Compound	Case	Functional	Remark	¹⁷O hyperfine coupling (A_xx + A_yy + A_zz)/3 [MHz]	Anisotropic part b of the ¹⁷O hyperfine interaction (A∥ = a_iso + 2b) [MHz]
monoclinic HfO₂	Ca at the Hf position complexed with N at the O position (Ca(Hf)–N(O)), charge +1, spin 1, on the O site with 3 Hf at a mean 2.08 Å, about C1 symmetry, nucleus: O with 4 Hf at 2.13 to 2.28 Å, 2.54 Å from the atom with the most spin	r²SCAN on HSE06 geometries	in a test radical the isotropic part was over 25% off the all-electron value	-3.13	-1.98